DFT-r2SCAN run on Ge3Si3N8 [P-6], neutral N vacancy (next to 2 Ge and 1 Si), 28 atoms per supercell, pure elements as reference (remark: doubtful: it includes the strain energy of another functional's geometry) finished: defect formation energy = 3.88 eV
DFT (LDA) run on D023 ZrAl3 [I4/mmm], neutral C interstitial, 40-atom cell, Al-rich (remark: doubtful: it includes the strain energy of another functional's geometry) finished: defect formation energy = 1.27 eV